Simulation summary

Calculations on an O atom (bonded to 3 In and 1 Zn; 3.07 Å from the defect) at an O vacancy holding two H (charge 0; as two H on metals; the missing O was bonded to 2 In and 2 Zn; nearest metals Zn at 1.8 Å, Zn at 2.0 Å, In at 2.2 Å, Ga at 3.4 Å and Ga at 3.5 Å) in amorphous InGaZnO4 (cooled at 270 K/ps) with DFT (r2SCAN) (remark: such values missed their lab check; a learned potential made the glass; includes a lasting rearrangement of the glass) yield an oxygen-17 quadrupolar coupling C_Q of 2.73 MHz and an asymmetry ηQ of the quadrupole coupling tensor of 0.76.